DFT results

lone K atom on a free-standing 1H-MoS₂ sheet, one layer thick, with Nb substituting for one Mo, adsorption site, 81-atom periodic sheet by HSE06+rVV10 on r²SCAN+rVV10 geometries => HOMO energy relative to the vacuum level on the atom's side -5.33 eV, lowest unoccupied level relative to vacuum on the atom side -3.19 eV
one Pb atom on a free-standing 1H-MoS₂ sheet with an isolated Mo vacancy, adsorption site, 80-atom periodic sheet by r²SCAN+rVV10 => HOMO energy relative to the vacuum level on the atom's side -5.31 eV, lowest unoccupied level relative to vacuum on the atom side -4.91 eV